crystal & symmetry & system & method & result & experimental value \\
\hline
γ-Si$_{3}$N$_{4}$ & Fd-3m & under 16 GPa pressure & PBE+D4 & mean electron effective mass 0.39 electron masses & Si3N4 (amorphous): electron mass = 0.5 m_e (film, approximate value) \\
Os$_{2}$FeSn & Fm-3m & - & LDA (VWN) & density of states within about 0.2 eV of the Fermi level 1.124 states/eV per atom; mean Fermi velocity 2.706 10⁵ m/s; spin polarisation near the Fermi level 9.03 %; largest spin moment on one atom 2.787 μB & - \\